DFT results

DFT-HSE06 run on AlSiSe3 [P-31m], (10-12) surface, ending in half a plane of Se over half a plane of Se, AlSi, half a plane of Se and 2 Se, from the bulk band edges finished: electron affinity = 3.88 eV
r²SCAN+rVV10 run on KOH·4H2O(010) slab [P21/c, No. 14], H-terminated, with H and O beneath, from the bulk band edges finished: electron affinity = 0.66 eV